| formula | symmetry | system | functional | result |
|---|---|---|---|---|
| AlGaPt2Sr (1 0 0) surface | I-4m2 | slab thickness = 10.5 Å | PBEsol | density of states within about 0.2 eV of the Fermi level 0.473 states/eV per atom |
| Hf5ZrRu6 | Cmmm | neutral Hf vacancy (site 1 of 3), 36-atom cell, from the pure elements | r2SCAN | formation energy 4.23 eV |
| Cu3Au5 | Cmmm | - | vdW-DF3-opt2 | density of states within about 0.4 eV of the Fermi level 0.289 states/eV per atom |
| CaRhSb2 | P4/nmm | (100) surface, 6.5 Å film | HSE06 | work function 4.21 eV |
| Ga3Lu5O | Fmmm | - | HISS | density of states within about 0.4 eV of the Fermi level 0.169 states/eV per atom |
| Cr6Ta7 (10-11) surface | R-3m | slab thickness = 8.4 Å | MACE-MPA-0 (machine-learned potential) | surface energy 2.60 J/m2 |
| Fe4CoPt3 | I4/mmm | (100) surface, 7.5 Å film | EAM (force field) | surface energy 2.53 J/m2 |
| ordered Hg0.25Zn0.75O | Pmn2_1 | point defect N_O (site 2 of 3), on 1 of 16 sublattice sites | HLE17 | net spin moment of the cell 1.001 μB; largest spin moment on one atom 0.554 μB |